Calculations on AgHg7Cd16Se16S8 in P1 with r²SCAN+rVV10 yield a shear modulus μ of 11 GPa and a Young modulus of 32 GPa.

Calculations on the bismuth indium selenide Bi3In3Se8 in R-3m with r²SCAN+rVV10 yield a shear modulus μ of 9 GPa and a Young modulus of 25 GPa.

With r2SCAN meta-GGA, we obtain for the yttrium palladium silicide Y3PdSi2 in Pnma a shear modulus μ of 45 GPa and a Young modulus of 114 GPa.

With r2SCAN meta-GGA, we obtain for the scandium nitride Sc5N4 in C2/m a shear modulus μ of 130 GPa and a Young modulus of 310 GPa.

With r²SCAN+rVV10, we obtain for the indium tin telluride In4SnTe7 in Pmn21 a shear modulus μ of 9 GPa and a Young modulus of 23 GPa.

With r²SCAN+rVV10, we obtain for CsPd4Bi12 intermetallic in Im-3 a shear modulus μ of 22 GPa and a Young modulus of 60 GPa.

Calculations on the terbium palladium antimonide TbPd5Sb in P4/mmm with r2SCAN meta-GGA yield a shear modulus μ of 47 GPa and a Young modulus of 126 GPa.

With r2SCAN meta-GGA, we obtain for HoPt8 intermetallic in I4/mmm a shear modulus μ of 78 GPa and a Young modulus of 211 GPa.

Calculations on the niobium vanadium boride Nb2VB6 in P6/mmm with r2SCAN meta-GGA yield a shear modulus μ of 224 GPa and a Young modulus of 536 GPa.

With r2SCAN meta-GGA, we obtain for TaPd in P4/nmm a shear modulus μ of 78 GPa and a Young modulus of 209 GPa.

With r2SCAN meta-GGA, we obtain for MnCo2Sn3 intermetallic in Cmmm a shear modulus μ of 59 GPa and a Young modulus of 147 GPa.

With r2SCAN meta-GGA, we obtain for Ti2C in Fd-3m a shear modulus μ of 81 GPa and a Young modulus of 206 GPa.